Computed values

hybrid DFT (HSE06) predicts that Bi on As's site in zinc-blende InAs (F-43m) (neutral) has a shortest Bi–In distance around Bi (×4) of 2.81 Å and a Bi–In stretching force constant for the 4 nearest In neighbors of 5.8 eV/Å².